Computed values

CuCoZr2Ge2 (space group P3m1, trigonal) by r²SCAN => incompressibility 148 GPa
AlCr4Mo (space group F-43m, cubic) by r²SCAN => unscreened intraband plasma energy 4.69 eV, lowest plasmon excitation energy 21.03 eV, solar-weighted absorptance of an optically thick sample 37 %, visible transmittance T_vis at a film thickness of 10 nm 10 %, mean ε2 over 800–2500 nm (interband only, no Drude term) 34
La2Ni4Sn3Sb (space group P-4m2) by r²SCAN => L* 73, CIELAB a* (+ red, − green) 2, CIE b* 8, metric chroma C*ab 8
ZnBa8Ge2 (space group C2/m, monoclinic) by r²SCAN => Ba 5p PDOS per atom integrated over occupied states 6.0, occupied Ba 5p band center relative to the Fermi level -14.55 eV, Zn 3d PDOS per atom integrated over occupied states 10, occupied Zn 3d band center relative to the Fermi level -7.07 eV, Ge 4s PDOS per atom integrated over occupied states 1.8, occupied Ge 4s band center relative to the Fermi level -7.58 eV